{"formula": "bond-breaking step that turns adsorbed CH2 into adsorbed CH plus hydrogen adatom on Al/Ir-terminated IrAl(110)", "xc": "rev-vdW-DF2", "remark": "this method missed its lab check", "activation barrier from the adsorbed reactant [eV]": 0.59}
{"formula": "reaction NH* → H* + N* on Sc/Si-terminated ScSi(010) (axes c < a < b)", "xc": "rev-vdW-DF2", "remark": "this method missed its lab check; the program warned about an electronic state", "activation barrier from the adsorbed reactant [eV]": 1.32}
{"formula": "reaction P2* → 2 P* on Si-terminated C54-TiSi2(111)", "xc": "optB88-vdW//rev-vdW-DF2", "remark": "the same calculation in rev-vdW-DF2 missed its lab check", "activation barrier from the adsorbed reactant [eV]": 0.29}
{"formula": "the reaction WH2(Cp)* → WH(Cp)* + H* on W(110)", "xc": "optB88-vdW//rev-vdW-DF2", "remark": "the same calculation in rev-vdW-DF2 missed its lab check", "activation barrier from the adsorbed reactant [eV]": 0.23}
{"formula": "CNH2* → CNH* + H* on Rh(111)", "xc": "r2SCAN+rVV10//rev-vdW-DF2", "remark": "the same calculation in rev-vdW-DF2 missed its lab check; the slab's lower magnetic state isn't used", "activation barrier from the adsorbed reactant [eV]": 1.39}
{"formula": "surface reaction Mo(NH)Cl2(ads) → Mo(NH)Cl(ads) + Cl(ads) on the Mo/N-terminated (001) plane of β-Mo2N", "xc": "RPBE//rev-vdW-DF2", "remark": "the top lies below the separated reactants or products", "activation barrier from the adsorbed reactant [eV]": -0.01}
{"formula": "surface reaction COOH(a) → CO(a) + OH(a) on NiSi(010) terminated by both Ni and Si atoms (cell with b < a < c)", "xc": "r2SCAN+rVV10//rev-vdW-DF2", "remark": "the same calculation in rev-vdW-DF2 missed its lab check; the saddle is mainly another motion than the bond's breaking", "activation barrier from the adsorbed reactant [eV]": 0.75}
{"formula": "reaction Al(Me-amd)I* → Al(Me-amd)* + I* on Al-terminated θ-CuAl2(001)", "case": "Me-amd: N,N'-dimethylacetamidinate", "xc": "RPBE//rev-vdW-DF2", "activation barrier from the adsorbed reactant [eV]": 0.64}
{"formula": "reaction Si2H6* → SiH3SiH2* + H* on Si-terminated tetragonal MoSi2(112) precovered with 4.0 N(CH3)2 per nm²", "case": "surface cell area 1.24 nm²", "xc": "RPBE//rev-vdW-DF2", "remark": "the barrier may be too high, as the path starts above the reactants' lowest state; the saddle is mainly another motion than the bond's breaking; the reactant is unbound in this method, so this means little", "activation barrier from the adsorbed reactant [eV]": 2.01}
{"formula": "adsorbed-state conversion of Ti(NH3)F2 into Ti(NH2)(HF)F on (100)-oriented TiN with nitrogen/titanium surface termination", "xc": "optB88-vdW//rev-vdW-DF2", "remark": "the same calculation in rev-vdW-DF2 missed its lab check; probably too high; only an estimate, as no saddle converged", "activation barrier from the adsorbed reactant [eV]": 2.25}
{"formula": "NHN* → NH* + N* on Ir(111)", "xc": "RPBE//rev-vdW-DF2", "activation barrier from the adsorbed reactant [eV]": 1.36}
{"formula": "dissociation of SiH3OC(CH3)(CHC(CH3)(O))* into SiH2OC(CH3)(CHC(CH3)(O))* and H* on Si-terminated RhSi(011) (MnP structure, b < a < c setting)", "xc": "optB88-vdW//rev-vdW-DF2", "remark": "the same calculation in rev-vdW-DF2 missed its lab check; a lower, chelated state may have been missed; the saddle is mainly another motion than the bond's breaking", "activation barrier from the adsorbed reactant [eV]": 0.05}